Simulation summary

Calculations on rhombohedral MnRu2Sb (No. 166) with rev-vdW-DF2 yield a net magnetic moment μ of 0.0 μ_B/atom.
With SCAN, we obtain for trigonal Mg2CdP2 (No. 156) a volume per atom of 20 Å3/atom.